## rhombohedral BeHgCd₂S₄ in R3m
DFT (r2SCAN) results
average electron effective mass: 0.16 m_0

## cubic Rb₂Pt in Fm3̄m
DFT (r2SCAN) results
average electron effective mass: 0.63 m_0

## orthorhombic Sr₆SiGeO₂ in Imm2
DFT (r2SCAN) results
average electron effective mass: 0.14 m_0

## In2SSe2 in Imm2
DFT (PBEsol) results
average electron effective mass: 0.11 m_0

## tetragonal LuScCu₂O₂S₂ in P4mm
TASK results
average electron effective mass: 1.71 m_0

## trigonal Al₆As₅Sb in P3m1
DFT (r2SCAN) results
average electron effective mass: 0.32 m_0

## monoclinic Zn₂Hg₃STe₄ in Cm
hybrid DFT (HSE06) results
average electron effective mass: 0.06 m_0

## MgZnSe2 in Pmn21
LAK results
average electron effective mass: 0.18 m_0

## monoclinic As₂TlO₄F in C2/m
DFT (PBEsol) results
average electron effective mass: 0.71 m_0

## monoclinic Cu₂Sc₂SO₃ in Cm
DFT (r2SCAN) results
remark: doubtful
average electron effective mass: 1.00 m_0

## orthorhombic KNaO in Cmce
DFT (LDA) results
average electron effective mass: 0.36 m_0

## LiAlSe2 in P-3m1
DFT (PBEsol) results
average electron effective mass: 0.35 m_0

## Na2MoO2Se2 in C2/c
HISS results
remark: doubtful: it relaxed to a cell whose proportions differ from the given one's by over 8%
average electron effective mass: 1.26 m_0

## tetragonal K₂NaSbO₄ in I4̄
DFT (LDA) results
remark: doubtful: it relaxed to a cell whose proportions differ from the given one's by over 8%
average electron effective mass: 0.47 m_0

## trigonal MgCdSnS₃ in P3m1
r²SCAN-L results
average electron effective mass: 0.31 m_0

## monoclinic Al₄GeO₈ in C2/m
DFT (r2SCAN) results
average electron effective mass: 0.43 m_0

## cubic Sr₂LuBiO₆ in Fm3̄m
DFT (r2SCAN) results
average electron effective mass: 0.32 m_0

## monoclinic BaCuBiSe₃ in P2₁/m
DFT (PBEsol) results
average electron effective mass: 0.26 m_0

## monoclinic YAgO₂ in C2/m
SCAN+rVV10 results
average electron effective mass: 0.62 m_0

## trigonal ZrHfS₃Se in P3m1
rev-vdW-DF2 results
average electron effective mass: 0.61 m_0

## Li2Ag2TiSe4 in C222
DFT (PBEsol) results
remark: doubtful
average electron effective mass: 1.21 m_0

## Mg2Cd2ZnSe5 in Imm2
r²SCAN+rVV10 results
average electron effective mass: 0.16 m_0

## trigonal Fr₂CaZnI₆ in P3̄m1
HLE16 results
remark: doubtful
average electron effective mass: 0.93 m_0

## orthorhombic Li₃ClI₂ in Imm2
DFT (LDA) results
average electron effective mass: 0.38 m_0